r²SCAN run on Zr₂CN (P4/mmm, No. 123) finished: ρ × λ (worst axis) = 11.9 ×10⁻¹⁶ Ω m²
r²SCAN run on Ce₅Ge₃C (Pm, No. 6) finished: ρ × λ (worst axis) = 143 ×10⁻¹⁶ Ω m², degree of transport spin polarisation = 30 %
r²SCAN run on SrRuPdAs₂ (I-4m2, No. 119) finished: ρ × λ (worst axis) = 20.9 ×10⁻¹⁶ Ω m², degree of transport spin polarisation = -3 %
r²SCAN run on LaNiIr₂Al₄ (R-3m, No. 166) finished: ρ × λ (worst axis) = 32.9 ×10⁻¹⁶ Ω m²
r²SCAN run on NiPd₃Cu₆ (P2₁/m, No. 11) finished: ρ × λ (worst axis) = 16.0 ×10⁻¹⁶ Ω m²
r²SCAN run on Gd₃Ni₁₉B₁₀ (C2/m, No. 12) finished: ρ × λ (worst axis) = 27.3 ×10⁻¹⁶ Ω m², degree of transport spin polarisation = 1 %
r²SCAN run on CaRhAl5 (P4/mmm) finished: ρ × λ (worst axis) = 22.6 ×10⁻¹⁶ Ω m²
r²SCAN run on BaRhSn₂ (Cmcm, No. 63) finished: ρ × λ (worst axis) = 31.7 ×10⁻¹⁶ Ω m²
r²SCAN run on SrMgAu₂Sn (I-4m2, No. 119) finished: ρ × λ (worst axis) = 16.8 ×10⁻¹⁶ Ω m²
r²SCAN run on SrTaRuAs₂ (I-4m2, No. 119) finished: ρ × λ (worst axis) = 87.0 ×10⁻¹⁶ Ω m²
r²SCAN run on CaNi₁₂ (I4/mmm, No. 139) finished: ρ × λ (worst axis) = 11.4 ×10⁻¹⁶ Ω m², degree of transport spin polarisation = 64 %
r²SCAN run on Ti3Zn2Al4 (C2/m) finished: ρ × λ (worst axis) = 45.7 ×10⁻¹⁶ Ω m²
r²SCAN run on Cu5Si2 (Cmcm) finished: ρ × λ (worst axis) = 14.0 ×10⁻¹⁶ Ω m²
r²SCAN run on Y₃IrIn₅ (P-62m, No. 189) finished: ρ × λ (worst axis) = 31.0 ×10⁻¹⁶ Ω m²
r²SCAN run on CaPd₄Ge₂ (P4₂/mnm, No. 136) finished: ρ × λ (worst axis) = 14.2 ×10⁻¹⁶ Ω m²
r²SCAN run on Fe3Ge4 (C2/m) finished: ρ × λ (worst axis) = 54.5 ×10⁻¹⁶ Ω m²
r²SCAN run on Pt₅InSb (P4/mmm, No. 123) finished: ρ × λ (worst axis) = 37.3 ×10⁻¹⁶ Ω m²
r²SCAN run on MgMoRh₆ (P4/mmm, No. 123) finished: ρ × λ (worst axis) = 9.23 ×10⁻¹⁶ Ω m²
r²SCAN run on SrPtIn (P-62m, No. 189) finished: ρ × λ (worst axis) = 23.5 ×10⁻¹⁶ Ω m²
r²SCAN run on Ca3Zn2Al9 (Immm) finished: ρ × λ (worst axis) = 22.6 ×10⁻¹⁶ Ω m²
r²SCAN run on SrIr5Zn7 (Imm2) finished: ρ × λ (worst axis) = 39.4 ×10⁻¹⁶ Ω m²
r²SCAN run on La₂Ir₂Au (Immm, No. 71) finished: ρ × λ (worst axis) = 20.6 ×10⁻¹⁶ Ω m²
r²SCAN run on Sr₂Au₄Ga₃Si (P-4m2, No. 115) finished: ρ × λ (worst axis) = 69.4 ×10⁻¹⁶ Ω m²
r2SCAN+rVV10 run on Ni₃PdTe₈ (C2/m, No. 12) finished: ρ × λ (worst axis) = 19.2 ×10⁻¹⁶ Ω m²